DFT results

BaSrTiHfO6 (space group I-4, No. 82) (-1% biaxial strain in the (110) plane) was studied in PBEsol, where its lattice constant c equals 7.990 Å, its mass density equals 7.077 g/cc, its mean nearest-neighbor separation equals 2.115 Å, its d_min(Ti–first shell) equals 1.942 Å, its longest center-to-vertex distance in the Ti coordination polyhedron equals 1.984 Å and its (110) out-of-plane strain equals 0.616 %.
SnSi5C4Ge2 (space group P3m1, No. 156) (+1.5% biaxial strain in the (10-10) plane) was studied in PBE, where its lattice constant c equals 17.63 Å, its mass density equals 4.181 g/cc, its mean nearest-neighbor separation equals 2.005 Å, its d_min(C–first shell) equals 1.882 Å, its longest center-to-vertex distance in the C coordination polyhedron equals 2.075 Å and its (10-10) out-of-plane strain equals -0.819 %.
LaNdH6 (space group R-3m, No. 166) (-3% uniaxial strain along [11-20]) was studied in PBE, where its lattice constant c equals 18.98 Å, its mass density equals 5.956 g/cc, its mean nearest-neighbor separation equals 2.328 Å, its d_min(H–first shell) equals 2.314 Å, its longest center-to-vertex distance in the H coordination polyhedron equals 2.796 Å and its mean lateral strain ε_lat equals 0.880 %.
Within PBEsol, In2Fe2CSe (space group P4mm, No. 99) (remark: doubtful) is found to have a lattice constant c of 8.148 Å and a longest center-to-vertex distance in the In coordination polyhedron of 3.714 Å.